{"formula": "Gd3Rb2TlS6", "sg": "C2/m", "xc": "PBEsol+U+SOC", "remark": "doubtful: it includes the strain energy of another functional's geometry", "energy of mixing from GdTlS2 and GdRbS2 in the R-3m structure [meV/atom]": -3.066}